Calculated properties

Mn₃Pd₂ in P2/m was studied in r2SCAN+rVV10, where its volume equals 14.5 Å³ per atom. Within r2SCAN+rVV10, In3Al3SiS8 in P222 is found to have a shear modulus of 21 GPa and a Young's modulus of 53 GPa. Within r²SCAN, ZnAl₂As₂Te in Pca2₁ is found to have a bulk modulus of 65 GPa. Within r²SCAN, CaPb₃Ru₄O₁₄ in R3̄m is found to have a formation energy of -1.40 eV per atom. Within r²SCAN, LaOS in Cmce is found to have a bulk modulus of 93 GPa. LuSc₂WRu₄ in P4/mmm was studied in r²SCAN, where its shear modulus equals 91 GPa and its Young's modulus equals 233 GPa. zinc tin nitride in P3m1 was studied in HSE06, where its volume equals 12.1 Å³ per atom. Within r2SCAN+U, LiMoO₂ in Pmmn is found to have a volume of 10.2 Å³ per atom. Within r²SCAN, a (111)-oriented PdAl₂ surface in Fm3̄m is found to have a work function of 4.13 eV. LaBiO₃ in C2/m was studied in r²SCAN, where its density equals 7.03 g/cm³ and its cohesive energy equals 5.45 eV/atom. Within an optimally tuned hybrid with spin-orbit coupling, Li₂InGaTe₄ in I4̄ is found to have a calculated band gap of 2.67 eV. Within r²SCAN, LiCuO in I4/mmm is found to have a density of 4.27 g/cm³ and a cohesive energy of 4.07 eV/atom. Hf₂TaOs₄In in P4/mmm was studied in r²SCAN, where its volume equals 16.6 Å³ per atom. The (012) surface of K3Na3LiAl3Ge2O12 in P1 was studied in r²SCAN (remark: may be polar), where its surface energy equals 0.90 J/m². Within HSE06, CrVO₃ in R3c is found to have a formation energy of -2.56 eV per atom. Within r2SCAN+U, CsTiCl3 in Pm-3m is found to have a largest atomic moment of 1.59 μB, a magnetisation of 0.00 T and a lead of parallel spins over the best other order of -11 meV per magnetic atom.